r2SCAN gives BaMgZrSe₄ (#125) ((001) plane strained biaxially by +1.6%) a minimum optical phonon frequency ω_min at the Γ point (imaginary modes negative) of 36.09 1/cm, a relative permittivity εr (electronic contribution, averaged over directions) of 4.544, a long-wavelength index of refraction (isotropic average) of 2.132 and a Δn (ne − no) of -0.036.

PBEsol gives Sn2F3I (Cmcm) a minimum optical phonon frequency ω_min at the Γ point (imaginary modes negative) of 25.11 1/cm, a relative permittivity εr (electronic contribution, averaged over directions) of 5.375 and a long-wavelength index of refraction (isotropic average) of 2.318.

HISS predicts that TiNiIrSn (I-4m2) has a minimum optical phonon frequency ω_min at the Γ point (imaginary modes negative) of 127.3 1/cm.

r2SCAN gives Pb₆CdTe₇ (#139) a minimum optical phonon frequency ω_min at the Γ point (imaginary modes negative) of -51.37 1/cm.

PBEsol predicts that GeSe₂ (#43) has a minimum optical phonon frequency ω_min at the Γ point (imaginary modes negative) of 15.93 1/cm.

MACE-MPA-0 (machine-learned potential) gives MoNb4CN4 (P3m1) a minimum optical phonon frequency ω_min at the Γ point (imaginary modes negative) of 77.31 1/cm.

HSE06 predicts that Al₂BiSbTe₄ (#10) has a minimum optical phonon frequency ω_min at the Γ point (imaginary modes negative) of -56.45 1/cm.

r2SCAN gives ordered In₀.₂₅Al₀.₇₅Sb₀.₅P₀.₅ (#156) (+1% uniaxial strain parallel to [11̄00]) a minimum optical phonon frequency ω_min at the Γ point (imaginary modes negative) of 42.38 1/cm.

PBEsol predicts that PbGe₂ (#44) (keeping the SnGe₂ lattice) has a minimum optical phonon frequency ω_min at the Γ point (imaginary modes negative) of 25.42 1/cm.

PET-OMat-S+D3(BJ) (machine-learned potential) predicts that ZrMo2O8 (C2/m) (+3.38% shear strain between [100] and [010]) has a minimum optical phonon frequency ω_min at the Γ point (imaginary modes negative) of 68.06 1/cm.

r2SCAN predicts that BaRuSb (#129) has a minimum optical phonon frequency ω_min at the Γ point (imaginary modes negative) of 74.60 1/cm.

r2SCAN predicts that Al₃N₂As (#156) has a minimum optical phonon frequency ω_min at the Γ point (imaginary modes negative) of 99.33 1/cm.

r2SCAN gives PbSe (P21/m) (at 1.5 GPa) a minimum optical phonon frequency ω_min at the Γ point (imaginary modes negative) of 29.02 1/cm.

r2SCAN gives InGa3As4 (I-42m) (at 1.5 GPa) a minimum optical phonon frequency ω_min at the Γ point (imaginary modes negative) of 69.61 1/cm.

PBEsol predicts that Tl₂PdHgBr₆ (#12) (keeping the Tl₂PdHgCl₆ lattice) has a minimum optical phonon frequency ω_min at the Γ point (imaginary modes negative) of 30.03 1/cm.

PET-OMat-S (machine-learned potential) predicts that Y₂Sc₂Sn₂N (#139) has a minimum optical phonon frequency ω_min at the Γ point (imaginary modes negative) of 83.47 1/cm.

PET-OMAD-S (machine-learned potential) gives CaLiScIn (#216) (keeping the CaMgScIn lattice) a minimum optical phonon frequency ω_min at the Γ point (imaginary modes negative) of 118.5 1/cm.

PBEsol gives La2ZnCu (Amm2) a minimum optical phonon frequency ω_min at the Γ point (imaginary modes negative) of 64.87 1/cm.

r2SCAN predicts that InSbO₄ (#82) (remark: doubtful: it relaxed to a cell whose proportions differ from the given one's by over 8%) has a minimum optical phonon frequency ω_min at the Γ point (imaginary modes negative) of 111.4 1/cm.

r2SCAN gives V₄NiPd (#65) ((001) plane strained biaxially by +3%) a minimum optical phonon frequency ω_min at the Γ point (imaginary modes negative) of 70.06 1/cm.

Experiment gives unstrained KNbO3 (orthorhombic, Amm2) a thermal conductivity of 4 W/(m K). r2SCAN gives rhombohedral KNbO₃ (#160) (+1.5% uniaxial strain parallel to [112̄0]) a minimum optical phonon frequency ω_min at the Γ point (imaginary modes negative) of 73.93 1/cm, an average lattice thermal conductivity at 300 K of 8.380 W/m·K, a lattice contribution to the thermal conductivity normal to the c axis at 300 K of 8.501 W/m·K, a lattice thermal conductivity parallel to c (300 K) of 8.138 W/m·K and an average κL at 300 K (isotopically pure) of 8.427 W/m·K.

HSE06 predicts that Ba₂ScO₃ (#71) (uniaxially strained by +1.5% along [001], zero transverse strain) has a minimum optical phonon frequency ω_min at the Γ point (imaginary modes negative) of 76.96 1/cm.

GAM gives LaNiGa₅ (#123) a minimum optical phonon frequency ω_min at the Γ point (imaginary modes negative) of 90.92 1/cm.

r2SCAN predicts that In₂GaN₃ (#36) has a minimum optical phonon frequency ω_min at the Γ point (imaginary modes negative) of 69.76 1/cm, an average lattice thermal conductivity at 300 K of 53.92 W/m·K and an average κL at 300 K (isotopically pure) of 55.45 W/m·K.